Simulation summary

Calculations on trigonal KCoSbF6 (P3) with r2SCAN+U yield a distance to the convex hull of 77 meV per atom, a density ρ of 4.14 g/cc and a SOC-corrected formation energy of -2.542 eV/atom. With r2SCAN+rVV10, we obtain for monoclinic Cs3KAg2Sb2 (Pm) a B/G ratio of 2.57, a longitudinal sound velocity of 2.38 km s⁻¹, a transverse sound velocity of 1.21 km s⁻¹, a mean sound velocity vm of 1.35 km s⁻¹, a Debye temperature of 119 K and a κph,min of 0.23 W/m·K. Calculations on tetragonal HfPd6Sb (P4/mmm) with r2SCAN yield a principal EFG component Vzz at the Hf site of -10.6 ×10²¹ V/m², a η of the EFG at Hf of 0.00, a magnitude of the Hf quadrupole coupling constant of 860 MHz, a max. NQR freq. (Hf) of 184 MHz, a principal EFG component Vzz at the Sb site of 3.12 ×10²¹ V/m² and a η of the EFG at Sb of 0.00. Calculations on trigonal CsPmMnBr6 (P312) with r2SCAN+U+rVV10 yield a VB effective density of states at 300 K of 3.7e+20 cm⁻³, a ΔE to next VB (same spin) of 0.00 eV and an energy separation between the spin-up and spin-down valence-band maxima of 0.62 eV. Calculations on rhombohedral Cu2TeSe (R3m) with r2SCAN yield a G-modulus of 8.7 GPa, a Young's modulus of 25.0 GPa, a Poisson's ratio of 0.44, a density ρ of 6.19 g/cc, a bulk modulus under hydrostatic loading of 68.4 GPa and an elastic anisotropy (universal index) of 2.6. With r2SCAN+rVV10, we obtain for Sn2TeSe2 (Immm) a total DOS at the Fermi energy calculated with SOC of 0.35 per eV per atom. With r2SCAN with spin–orbit coupling, we obtain for monoclinic LiSbSeS (Cc) a VB spin splitting of 210 meV and a spin splitting ΔCB of 280 meV. With r2SCAN, we obtain for tetragonal Ca4PdAu3 (I4/mmm) a total DOS at the Fermi energy calculated with SOC of 0.59 per eV per atom. Calculations on trigonal HfPdPt (P-3m1) with r2SCAN yield an unscreened plasma frequency of 5.45 eV, a √⟨v_F²⟩ of 6.26 ×10⁵ m/s, a ρλ of 11.0 ×10⁻¹⁶ Ω m², a ħω_p,min of 5.41 eV, a Drude plasma energy (maximum over directions) of 5.53 eV and a product of resistivity and electron mean free path along the most favourable axis of 11.0 ×10⁻¹⁶ Ω m². With r2SCAN, we obtain for TiRhPdCu (F-43m) a volume-normalized absorption cross section of a small nanosphere in water (400–700 nm) of 9.0 μm²/μm³ and a volume-normalized absorption cross section of a small nanosphere in water (700–1350 nm) of 4.1 μm²/μm³. With r2SCAN, we obtain for orthorhombic LaMgCu2 (Pmmn) an unscreened plasma frequency of 3.85 eV, a √⟨v_F²⟩ of 3.89 ×10⁵ m/s, a ρλ of 14.4 ×10⁻¹⁶ Ω m², a ħω_p,min of 3.01 eV, a Drude plasma energy (maximum over directions) of 4.32 eV and a product of resistivity and electron mean free path along the most favourable axis of 12.4 ×10⁻¹⁶ Ω m². Calculations on rhombohedral Ca3NiPd8 (R-3m) with r2SCAN yield a cell volume per atom of 17.9 Å^3/atom. Calculations on cubic CuAgAuGa (F-43m) with r2SCAN yield a theoretical E_gap with SO coupling of 0.00 eV. Calculations on Ba2Pt4CuSb3 (P-4m2) with r2SCAN yield a principal EFG component Vzz at the Ba site of 1.60 ×10²¹ V/m², a η of the EFG at Ba of 0.52, a magnitude of the Ba quadrupole coupling constant of 9.12 MHz, a max. NQR freq. (Ba) of 4.76 MHz, a principal EFG component Vzz at the Cu site of 2.13 ×10²¹ V/m² and a η of the EFG at Cu of 0.00. With r2SCAN, we obtain for orthorhombic La2GaSn (Amm2) a spectral reflectance R(λ) at 450 nm of 49 %, a spectral reflectance R(λ) at 550 nm of 48 %, a spectral reflectance R(λ) at 633 nm of 48 % and a spectral reflectance R(λ) at 650 nm of 48 %. With HSE06, we obtain for orthorhombic CaAuScS3 (Cmcm) a theoretical energy gap of 2.48 eV.